TaInP2O8 in C2/m, No. 12 by r²SCAN → effective mass of electrons 1.33 m_e